Within r²SCAN+rVV10, an inhibitor layer of CF3C2H4SH (bound by CF3C2H4SH + OH* → C3H4SF3* + H2O) on amorphous SiO2 with 4.1 OH per 100 Å² of surface (1.45 nm² cell) (remark: this method missed its lab check on layers' densities and losses; one patch of a glass that a learned potential made; the full layer is unfavourable at 200 °C and 100 Pa; the slab has a lower form; this layer may not form) is found to have a saturation density of molecules, until sites are exhausted or further molecules bind over 0.6 eV more weakly than the first of 3.4 molecules per nm².

Within PBEsol on HSE06 geometries, the (V_In + Ga_Zn) complex in IGZO (P2/m) (Ga and Zn ordered in rows, charge -1, spin 1/2, on the In site with 6 O at a mean 2.19 Å, about Cs symmetry, nucleus: Ga with 4 O at 1.81 to 1.90 Å, part of the defect, 5.72 Å from the atom with the most spin) is found to have a ⁶⁹Ga nuclear quadrupole coupling eQV_zz/h of -12.7 MHz and a site spin magnetisation (Voronoi-cell integration) of 0.000 electrons.